According to r2SCAN+rVV10, averaged at 300 K, CdInSbTe (R3m) has an average hole effective mass of 0.37 mₑ.